HfGeSi2O8 (I-4m2, tetragonal) by SevenNet-l3i5+D3(BJ) (machine-learned potential) -> formation energy -2.56 eV per atom